* reaction Ru(hfac)* → Ru* + hfac* on Ru(0001), hfac: hexafluoroacetylacetonate: harmonic transition-state theory on optB88-vdW//rev-vdW-DF2 (remark: the same calculation in rev-vdW-DF2 missed its lab check on barriers; an earlier saddle may be higher) log10(kf/s⁻¹) at 200 °C 10.5, log10(kf/s⁻¹) at 300 °C 10.9, log10(kf/s⁻¹) at 400 °C 11.2, common logarithm of the rate constant of the back reaction in s⁻¹ per site, at 300 °C and unit coverages 9.6
* elementary step CHCHCH* + * → CHCHC* + H* on C54-TiSi2(111) with Si termination: harmonic transition-state theory on optB88-vdW//rev-vdW-DF2 (remark: the same calculation in rev-vdW-DF2 missed its lab check on barriers) log10(kf/s⁻¹) at 200 °C -0.9, log10(kf/s⁻¹) at 300 °C 1.6, log10(kf/s⁻¹) at 400 °C 3.4, common logarithm of the rate constant of the back reaction in s⁻¹ per site, at 300 °C and unit coverages 4.2
* the reaction SiH2Br2* → SiH2Br* + Br* on Mo(110): harmonic transition-state theory on r²SCAN+rVV10//rev-vdW-DF2 (remark: the same calculation in rev-vdW-DF2 missed its lab check on barriers; it probably has a faster way to split; further bonds break past the saddle) log10(kf/s⁻¹) at 200 °C 11.3, log10(kf/s⁻¹) at 300 °C 11.6, log10(kf/s⁻¹) at 400 °C 11.8, common logarithm of the rate constant of the back reaction in s⁻¹ per site, at 300 °C and unit coverages 1.5, log10 γ at 300 °C, γ = reaction probability per gas-surface collision 0.0
* dissociation of adsorbed HF into adsorbed F and H on Si/Ti-terminated Ti5Si3(0001): harmonic transition-state theory on rev-vdW-DF2 (remark: this method missed its lab check on barriers; the program warned about an electronic state) log10(kf/s⁻¹) at 200 °C 13.0, log10(kf/s⁻¹) at 300 °C 13.1, log10(kf/s⁻¹) at 400 °C 13.1, common logarithm of the rate constant of the back reaction in s⁻¹ per site, at 300 °C and unit coverages -15.9, log10 γ at 300 °C, γ = reaction probability per gas-surface collision 0.0